formula & space group & case & functional & remark & result \\
\hline
silicon-I & - & point defect Ti_i, μ_tot(q = +2) = 2 μB, μ_tot(q = +1) = 3 μB & DD-r2SCAN & this level is far from its measurements; such values missed their lab check & relaxation energy (charge +2, from the geometry of charge +1) 0.06 eV; Huang Rhys factor (charge +2, from the geometry of charge +1) 2.2; effective phonon energy (charge +2, along the +2/+1 configuration coordinate) 27 meV; relaxation energy (charge +1, from the geometry of charge +2) 0.06 eV; Huang Rhys factor (charge +1, from the geometry of charge +2) 2.2; effective phonon energy (charge +1, along the +2/+1 configuration coordinate) 28 meV \\
wurtzite gallium nitride & P63mc & point defect Rh_Ga, μ_tot(q = +1) = 1 μB, μ_tot(q = 0) = 2 μB & HSE06 & such values missed their lab check & relaxation energy (charge +1, from the geometry of charge 0) 0.58 eV; Huang Rhys factor (charge +1, from the geometry of charge 0) 12; effective phonon energy (charge +1, along the +1/0 configuration coordinate) 43 meV; relaxation energy (charge 0, from the geometry of charge +1) 0.63 eV; Huang Rhys factor (charge 0, from the geometry of charge +1) 13; effective phonon energy (charge 0, along the +1/0 configuration coordinate) 44 meV \\
monoclinic HfO2 & P21/c & P on Hf's site, net spin 0 μB at charge +1 and 1 μB at charge 0, in a metastable form at charge +1 & DD-r2SCAN & one charge is never the lowest (negative U); such values missed their lab check & relaxation energy (charge +1, from the geometry of charge 0) 2.85 eV \\
beta-Si3N4 & P63/m & Os on Si's site, net spin 1 μB at charge -3 and 2 μB at charge -4 & DD-r2SCAN & one charge is never the lowest (negative U); the spin is unsure; an unsure charge correction; such values missed their lab check & relaxation energy (charge -3, from the geometry of charge -4) 1.02 eV; Huang Rhys factor (charge -3, from the geometry of charge -4) 21; effective phonon energy (charge -3, along the -3/-4 configuration coordinate) 42 meV; relaxation energy (charge -4, from the geometry of charge -3) 1.13 eV; Huang Rhys factor (charge -4, from the geometry of charge -3) 22; effective phonon energy (charge -4, along the -3/-4 configuration coordinate) 45 meV \\
α-quartz SiO2 & P3221 & interstitial O, net spin 1 μB at charge -1 and 0 μB at charge -2, in a metastable form at charge -1 & HISS & such values missed their lab check & relaxation energy (charge -1, from the geometry of charge -2) 2.03 eV; Huang Rhys factor (charge -1, from the geometry of charge -2) 60; effective phonon energy (charge -1, along the -1/-2 configuration coordinate) 30 meV; relaxation energy (charge -2, from the geometry of charge -1) 2.31 eV; Huang Rhys factor (charge -2, from the geometry of charge -1) 65; effective phonon energy (charge -2, along the -1/-2 configuration coordinate) 32 meV \\
beta-gallium oxide & C2/m & point defect As_O, O site type: 4 × Ga at mean 2.01 Å, spin polarization 1 μB at q = +4 and 0 μB at q = +3 & DD-r2SCAN & it has rearranged away from the named sites; one charge is never the lowest (negative U); an unsure charge correction; such values missed their lab check & relaxation energy (charge +4, from the geometry of charge +3) 1.70 eV; relaxation energy (charge +3, from the geometry of charge +4) 1.58 eV \\
InGaZnO4 (IGZO) & P2/m & point defect Re_Ga, cation-ordered cell, M = 1 μB at charge +3, M = 2 μB at charge +2 & DD-r2SCAN & such values missed their lab check & relaxation energy (charge +3, from the geometry of charge +2) 1.03 eV; Huang Rhys factor (charge +3, from the geometry of charge +2) 24; effective phonon energy (charge +3, along the +3/+2 configuration coordinate) 39 meV; relaxation energy (charge +2, from the geometry of charge +3) 1.08 eV; Huang Rhys factor (charge +2, from the geometry of charge +3) 25; effective phonon energy (charge +2, along the +3/+2 configuration coordinate) 39 meV \\
4H-SiC & P63mc & Tc on Si's site, on the quasi-cubic site of Si, net spin 2 μB at charge +1 and 1 μB at charge 0 & HISS & such values missed their lab check & relaxation energy (charge +1, from the geometry of charge 0) 0.28 eV; Huang Rhys factor (charge +1, from the geometry of charge 0) 4.0; effective phonon energy (charge +1, along the +1/0 configuration coordinate) 58 meV; relaxation energy (charge 0, from the geometry of charge +1) 0.27 eV; Huang Rhys factor (charge 0, from the geometry of charge +1) 4.0; effective phonon energy (charge 0, along the +1/0 configuration coordinate) 58 meV \\